Computed values

We ran DFT (LDA) on WVZr₄N₆ [C2/m] (remark: not the ground state; doubtful: it includes the strain energy of another functional's geometry) and found that its E_form is -1.92 eV atom⁻¹. We ran HISS on Ir₂VTaO₈ [Immm] (+1% biaxial strain in the (001) plane) and found that its mean density of states in a window of roughly ±0.4 eV centred on E_F is 0.101 states/eV per atom, its maximum spin magnetic moment on a single atom is 1.029 Bohr magnetons, its total energy per atom referenced to zero strain is 5.119 meV per atom and its average in-plane normal stress (+ tensile, − compressive) is 7.550 GPa. When ScTiP2 [R-3m] (at 20 GPa) is calculated with DFT-r2SCAN, the mean density of states in a window of roughly ±0.2 eV centred on E_F is 0.428 states/eV per atom and the Fermi velocity averaged over the Fermi surface is 5.159 10⁵ m/s. When AgPt [P4/nmm] is calculated with PET-OMAD-S (machine-learned potential) (remark: without LO-TO splitting), the maximum zone-center phonon frequency (no LO-TO splitting) is 183 cm^-1.